Formula	Symmetry	System	Theory	Remark	Result
WMoS2Te2	P3m1	substitutional indium on the molybdenum site (next to 6 Te), 16.7% In-doped	HSEsol	-	calculated energy separation between the highest filled and lowest empty states 0.000 eV
SnSe (tin(II) selenide)	-	(110) slab, ~11 Å thick, outermost Se replaced by S	r2SCAN	doubtful: the k-mesh, or the interpolation on it, may be too coarse	E_vac − EF 3.99 eV
GeSiC2(11-20) surface	R3m	7.9-Å-thick slab passivated with hydrogen	HSE06@PBE	-	calculated band-gap energy 3.11 eV
Ge9Si	I-4m2	substitutional phosphorus on the germanium site (site 2 of 5), 1/27 substitution	r2SCAN	-	a-axis length 4.001 Å; cell length c 28.12 Å; ⟨dNN⟩ (dopant site, 4-fold coordination) 2.418 Å; relative change in mean atomic volume 0.040 %